DFT results

crystal & symmetry & method & result & experimental value \\
\hline
hexagonal As2 In2 Sr1 & P6₃/mmc & HSE06 & theoretical smallest valence-to-conduction band separation at the same k-point 0.27 eV & - \\
C2NSCl2F & P212121 & r²SCAN+D4 & theoretical smallest valence-to-conduction band separation at the same k-point 4.00 eV & - \\
KReO4 & I41/amd & r²SCAN & theoretical smallest valence-to-conduction band separation at the same k-point 4.74 eV & - \\
tetragonal Cs1 Sc1 Te2 & I4̄2d & HSEsol & theoretical smallest valence-to-conduction band separation at the same k-point 2.92 eV; mass density 4.09 g/cm^3 & - \\
orthorhombic MgMoTeO₆ (magnesium telluromolybdate) & P2₁2₁2 & HSE06 & theoretical smallest valence-to-conduction band separation at the same k-point 4.28 eV & - \\
Pb4SeBr6 & Imm2 & HSE06 & theoretical smallest valence-to-conduction band separation at the same k-point 2.79 eV & optical gap = 1.6 eV (reflection spectra) \\
monoclinic BiAsO₄ (bismuth(III) arsenate) & P2₁/m & PBE & theoretical smallest valence-to-conduction band separation at the same k-point 3.55 eV & - \\
monoclinic Bi1 Br1 O2 Sr1 & P2₁/m & HSE06 & theoretical smallest valence-to-conduction band separation at the same k-point 4.92 eV & - \\